formula; case; functional; minimum O-Ru distance between adsorbate O and surface Ru [Å]
Ru(10-10) with adsorbed H2O and no other surface species or termination layer; not dissociated, surface concentration 1.09E14 cm-2; vdW-DF2; 2.38